DFT results

beta-Si$_3$N$_4$, Ge$_{N}$, N site in a shell of 3 Si, mean radius 1.74 Å, charge states 0 and -1 with net moments of 1 μB and 0 μB respectively, the 0 state being metastable / HISS + one-dimensional multiphonon theory with HSE06 coupling (remark: one charge is never the lowest (negative U); it has rearranged away from the named sites; one vibration describes it poorly; from an extrapolated curve; other routes probably dominate; such values missed their lab check badly, and real capture can be far faster) / direct multiphonon capture cross-section at 300 K (hole capture at charge -1) 2.1e-22 cm²